| Crystal | Space group | Method | Result |
|---|---|---|---|
| Bi11 O36 Sb1 Sc12 | P1 | r2SCAN meta-GGA | bulk modulus B 94 GPa |
| Ba4 Cs3 K3 O12 Ta2 | Cm | r2SCAN+rVV10 | ΔE$_{f}$ -2.57 eV per atom |